Computed values

Task: estimate the PBEsol on HSE06 geometries result for a nearest-neighbor F(C)–Va(Si) pair in 4H-carborundum (P6_3mc) (4H polytype, charge -2, spin 1/2, on the hexagonal site of Si and the quasi-cubic site of C, about C1 symmetry, nucleus: C with 3 Si at 1.78 to 1.79 Å, 3.35 Å from the atom with the most spin).
Answer: isotropic ¹³C hyperfine coupling a 29.5 MHz, axial ¹³C hyperfine coupling b (A∥ = a + 2b) 10.1 MHz and net spin on the atom (in its Voronoi cell) 0.116 electrons

Q: What does r²SCAN on HSE06 geometries give for As on C's site next to a vacancy of C in C (Fd-3m) (charge +1, spin 1, about D3d symmetry, nucleus: C with 4 C at 1.53 to 1.55 Å, 2.44 Å from the atom with the most spin, mean of 12 alike) (remark: in a test radical the isotropic part was over 25% off the all-electron value)?
A: The isotropic ¹³C hyperfine coupling a is 3.88 MHz and the axial ¹³C hyperfine coupling b (A∥ = a + 2b) is 1.41 MHz.